Crystal & Theory & Poisson's ratio (Hill average) & Longitudinal speed of sound in a polycrystal [km/s] & Transverse speed of sound in a polycrystal [km/s] & Elastic Debye temperature [K] & measured \\
\hline
B20 ruthenium monosilicide & PBEsol & 0.293 & 6.735 & 3.647 & 516.7 & - \\
cubic dimagnesium stannide & r2SCAN & 0.190 & 5.115 & 3.165 & 351.9 & Debye temperature = 240 K \\